Simulation summary

Q: What does B3LYP-D4/C-PCM with 12 explicit outer waters give for [B(C4H4O6)(OH)2]⁻ dissolved in water (tetrahedral, singlet, ligand bound by 1 alcohol O and 1 carboxyl O, protonated at alcohol O and carboxyl O; ligand, in any protonation state: L-tartrate)?
A: The mean bond length from B to the ligand's alcohol O is 1.484 Å, the mean boron–carboxyl oxygen bond length is 1.547 Å, the mean bond length ⟨B–OH⟩ is 1.442 Å, the nHB donated to outer-shell waters is 3 and the number of HOH···solute hydrogen bonds from the outer waters is 7.